Computed values

At the r²SCAN+rVV10 level, trigonal MnSc₂HfSe₆ in P3̄1c, #163 shows a ρ of 5.62 g/cm³, an E_hull (compound itself excluded from the hull) of 11 meV/atom and an atomisation energy per atom of 5.11 eV per atom.

According to r2SCAN, hexagonal La₃V₄Fe₃ in P6₃/mmc, #194 has a ρ of 6.72 g/cm³, an E_hull (compound itself excluded from the hull) of 297 meV/atom, an atomisation energy per atom of 4.22 eV per atom and a total density of states (TDOS) at EF of 1.14 per eV per atom.

At the r2SCAN level, rhombohedral KBaBi₂CrTc₃O₁₂ in R3, #146 shows a ρ of 7.42 g/cm³, an E_hull (compound itself excluded from the hull) of 44 meV/atom and an atomisation energy per atom of 5.03 eV per atom.

At the r2SCAN level, orthorhombic In₃O₂ in Cmme, #67 shows a ρ of 5.57 g/cm³, an atomisation energy per atom of 3.67 eV per atom and a total density of states (TDOS) at EF of 0.199 per eV per atom.

At the r²SCAN+rVV10 level, HfO2 in Pbcn (no spin) shows a ρ of 9.59 g/cm³ and an atomisation energy per atom of 7.96 eV per atom. In experiments on HfO2 (monoclinic, P21/c), the cohesive energy is 7.81 eV per atom (atomization enthalpy at 298 K, thermochemical cycle). In experiments on HfO2 (phase not stated), the density is 10.2 g/cm³.

At the r2SCAN level, hexagonal Lu₂Co₃Ru in P6₃/mmc, #194 (non-spin-polarized) shows a ρ of 11.84 g/cm³, an atomisation energy per atom of 5.01 eV per atom and a total density of states (TDOS) at EF of 1.043 per eV per atom.

At the r2SCAN level, GeNbO in C2 shows a ρ of 7.16 g/cm³, an E_hull (compound itself excluded from the hull) of 121 meV/atom, an atomisation energy per atom of 5.82 eV per atom and a total density of states (TDOS) at EF of 0.32 per eV per atom.

At the r²SCAN+U+rVV10 level, triclinic MnRuO₃(SO₄) in P1̄, #2 shows a ρ of 4.37 g/cm³, an E_hull (compound itself excluded from the hull) of 76 meV/atom and a total density of states (TDOS) at EF of 0.16 per eV per atom.

According to r2SCAN, orthorhombic Ca₃SiSe₅ in Pbcm, #57 has a ρ of 3.63 g/cm³ and an atomisation energy per atom of 4.32 eV per atom.

According to r2SCAN, orthorhombic Sr₂AlIrS₅ in Cmcm, #63 has a ρ of 4.73 g/cm³, an E_hull (compound itself excluded from the hull) of 184 meV/atom and an atomisation energy per atom of 4.67 eV per atom.

According to r2SCAN, orthorhombic Ba₄CuInBi₄ in Pmmm, #47 has a ρ of 7.01 g/cm³, an E_hull (compound itself excluded from the hull) of 192 meV/atom, an atomisation energy per atom of 3.08 eV per atom and a total density of states (TDOS) at EF of 0.42 per eV per atom.

At the r²SCAN+rVV10 level, trigonal PtSeO₅ in P3, #143 shows a ρ of 6.31 g/cm³, an E_hull (compound itself excluded from the hull) of 75 meV/atom and an atomisation energy per atom of 3.86 eV per atom.

At the r2SCAN level, orthorhombic Ca₄P₂Se in Pnma, #62 shows a ρ of 2.73 g/cm³, an E_hull (compound itself excluded from the hull) of 19 meV/atom and an atomisation energy per atom of 4.12 eV per atom.

According to r2SCAN, triclinic SrCuAsF₇ in P1̄, #2 has a ρ of 4.12 g/cm³, an E_hull (compound itself excluded from the hull) of 46 meV/atom and an atomisation energy per atom of 4.17 eV per atom.

According to r²SCAN+rVV10, orthorhombic RhZrTe₄ in Pmn2₁, #31 has a ρ of 7.03 g/cm³, an E_hull (compound itself excluded from the hull) of 31 meV/atom, an atomisation energy per atom of 4.37 eV per atom and a total density of states (TDOS) at EF of 0.31 per eV per atom.

According to r2SCAN, cubic Nb₄Co₂N in Fd3̄m, #227 has a ρ of 8.57 g/cm³, an E_hull (compound itself excluded from the hull) of -6 meV/atom, an atomisation energy per atom of 6.24 eV per atom and a total density of states (TDOS) at EF of 0.57 per eV per atom.